Calculated properties

orthorhombic PtSbTe (No. 31)
functional: MACE-MPA-0 (machine-learned potential)
E_f: -0.4 eV per atom